Calculated properties

Within r²SCAN (CP2K, on a learned potential's structure), a Σ11(332) molybdenum grain boundary containing an interstitial sulfur impurity at site 1 is found to have a resistance-area product of 1.234 fΩ m².